Calculated properties

ordered In0.25Al0.75P in P-43m, substitutional B on the P site (B_{P}), ordered phase of the alloy | DD-RSH-CAM (remark: a further charge may be stable) | lower limit of the stable charge states -2 e
densified a-SiO2, reaction Si-O + H2 → Si-H + H-O of one molecule with one Si-O bond, at one Si–O–Si linkage of 124°, 1.65 Å breaking bond selected for a low-energy final state, target Si bonded to 4 O, leaving O to 2 Si | PBE0-D3(BJ) on r²SCAN+rVV10 geometries (remark: the same calculation in r2SCAN+rVV10 missed its lab check on reaction energies; the glass is a bond-switching model) | product-state energy with the free molecule plus empty glass as the zero of energy (negative = more stable) 0.24 eV
Ta_Hf near the a-HfO2/a-SiO2 interface, within a-HfO2, 0.1 Å beyond interface 2, first shell of 7 O | TASK (remark: one site in one model; includes a wider rearrangement of the stack; not converged with the cell's size; the same calculation in HSE06 missed its lab check) | (-1/-3) charge transition level above the a-HfO2 VBM 4.04 eV
amorphous Ga-Zn mixed oxide with a molar Ga-to-Zn ratio of 1:2, Zn atom (bonded to 4 O; 2.87 Å from the defect) at interstitial H (charge +1; as a hydroxyl; nearest metals Ga at 2.4 Å, Zn at 2.4 Å, Zn at 2.5 Å, Zn at 2.9 Å and Zn at 3.0 Å) | r2SCAN (remark: not checked against measurements; a learned potential made the glass; includes a lasting rearrangement of the glass; without the cell's charged background, about 0.2 eV higher per unit of positive charge; with the core hole its sign may differ) | Zn 1s XPS binding energy shift (initial-state approximation) referenced to the mean of all Zn sites in the defect-free film -0.09 eV | Zn 1s binding energy shift in the initial-state approximation, relative to the same atom without the defect 0.19 eV
amorphous In-Zn oxide (In:Zn = 5:1), O atom (bonded to 4 In; 2.73 Å from the defect) at an O vacancy with one H 2.8 Å away (charge -1; as H on metal; the missing O was bonded to 2 In and 1 Zn; the metals nearest to the vacant site are In at 1.8 Å, Zn at 1.9 Å, In at 2.5 Å, Zn at 2.7 Å and In at 3.6 Å) | LAK on r²SCAN geometries (remark: such values missed their lab check; a learned potential made the glass; it may ionize in a larger cell; metals trap two of the electrons, and in HSE06 such forms are almost never as stable as charge +1) | electric quadrupole coupling constant C_Q of the O-17 nucleus 2.04 MHz
La2Si2O7 in non-crystalline form, reaction La-O + H2 → La-H + H-O of one molecule with one La-O bond, single representative site, r(La–O) = 2.53 Å, 8 O on the attacked La, 4 La on the leaving O, angles to the bond 93°/103°/111° | rev-vdW-DF2 on r²SCAN+rVV10 geometries (remark: barely checked against measurements; a learned potential made the glass; other bonds change too; probably about 0.2 eV too low, to judge by coupled cluster on molecules; the search is unsure in glasses with a metal; counted from a lower form of the glass) | transition-state energy relative to the gas-phase molecule and pristine glass 2.14 eV
amorphous In-Zn mixed oxide with a molar In-to-Zn ratio of 1:2, O atom (bonded to 4 Zn at 1.93 to 2.03 Å), undefected host, quenched structure no. 3 | r²SCAN with semicore states (remark: such values missed their lab check; a learned potential made the glass) | electric quadrupole coupling constant C_Q of the O-17 nucleus 1.21 MHz
gaseous ZnMe(NiPr2), name: (diisopropylamido)(methyl)zinc | binary-encounter-Bethe (BEB) theory on G0W0 levels//ωB97X-D3(BJ) (remark: not checked against measurements) | electron-impact total ionization cross section (TICS) at 8 eV 0.0837 Å² | electron-impact total ionization cross section (TICS) at 10 eV 0.488 Å² | electron-impact total ionization cross section (TICS) at 12 eV 1.20 Å² | electron-impact total ionization cross section (TICS) at 15 eV 3.76 Å² | electron-impact total ionization cross section (TICS) at 20 eV 9.36 Å² | electron-impact total ionization cross section (TICS) at 30 eV 17.6 Å²
anatase TiO2 in I41/amd, Mn on Ti's site, net spin 3 μB at charge 0 and 4 μB at charge -1 | r2SCAN (remark: from an extrapolated curve; such barriers missed their lab check, and real ones can be far lower) | Marcus barrier for conduction-band electron capture by the 0 charge state 0.06 eV
SnO2:Se (P42/mnm, 4.17% of the Sn sublattice, [Se] = 1.1×10²¹ cm⁻³), periodic dopants in charge state q = 0, undoped lattice parameters from r2SCAN, w/o SOC | HSE06 on r²SCAN geometries (remark: not checked against measurements) | v_doped/v_undoped (conduction band velocity, supercell folding corrected, at the filling level for one electron per dopant) 0.91 | spectral weight of the unfolded conduction band at the hypothetical EF for n = N_dopant 87 % | fraction of conduction-band weight on selenium at the level one electron per dopant would fill to 2.5 % | conduction-band character from the original atom on the dopant site before substitution, at the one-electron-per-dopant Fermi level 2.3 %
GaInO4Zn in P2/m, pair made of substitutional Al on the Zn site and a Ga vacancy defect (Al_{Zn}–v_{Ga}), no cation disorder, net spin moment per supercell 1 μB in charge state -1 and 0 μB in charge state -2 | HISS (remark: one charge is never the lowest (negative U); the same atoms are lower as another defect; such values missed their lab check) | Franck–Condon shift dFC in charge state -1, from the geometry of charge state -2 1.28 eV | S (q = -1, from the q = -2 geometry) 44 | energy of the effective phonon mode at charge -1, 1D configuration coordinate for the -1/-2 transition 25 meV | Franck–Condon shift dFC in charge state -2, from the geometry of charge state -1 1.48 eV | S (q = -2, from the q = -1 geometry) 40 | energy of the effective phonon mode at charge -2, 1D configuration coordinate for the -1/-2 transition 34 meV
an In vacancy near the interface of Al2O3 on In-terminated InP(001), 1.2 Å into the InP from interface 1, the upper cation-terminated (001) face of InP against Al2O3, at a site bonded to 2 O + 2 P, Fermi level at the VBM of InP, against tetragonal In | HSE06 (remark: one site in one model; includes a wider rearrangement of the stack; not converged with the cell's size; a hybrid's energy for a metal is a doubtful reference; not checked against measurements) | ΔEf, charge state +1 1.04 eV
polar orthorhombic (Pca21) HfO2 with Ba on 3.12% of the cation sites and Mo on 3.12% of the cation sites, stress-free, one quasi-random Hf30BaMoO64 cell, single domain, axis 1 the long one and 3 along the polarization as counted from fluorite | r²SCAN+rVV10 (remark: not checked against measurements; functionals disagree widely) | piezoelectric stress constant e33 -1.70 C/m2
amorphous indium gallium zinc oxide with an atomic ratio of In:Ga:Zn = 1:3:2, O atom (bonded to 3 Ga and 1 Zn; 2.63 Å from the defect) at interstitial H (charge -1; as a hydroxyl; nearest metals Ga at 2.4 Å, Ga at 2.7 Å, Ga at 2.7 Å, In at 2.7 Å and In at 2.8 Å) | LAK on r²SCAN geometries (remark: such values missed their lab check; a learned potential made the glass; metals trap two of the electrons, and in HSE06 such forms are almost never as stable as charge +1) | electric quadrupole coupling constant C_Q of the O-17 nucleus -2.59 MHz
a 3-atom Mn cluster on Ru(0001), with a full layer of H in fcc hollows, unreacted with the surface | r²SCAN+rVV10 (remark: this method missed its lab check; rests on an intact structure that is metastable against reacting with the surface) | ΔE(upright or heaped − flat-lying) 1.49 eV
CH3 adsorbed on the (100) face of CoSi terminated by both cobalt and silicon and already bearing 13.7 silicon adatoms per square nanometer, 1.17 nm² surface supercell | optB88-vdW//rev-vdW-DF2 (remark: the same calculation in rev-vdW-DF2 missed its lab check on clean surfaces) | adsorption energy (negative values indicate binding) -2.87 eV | shift in adsorption energy vs. the clean surface (positive if weaker) -0.64 eV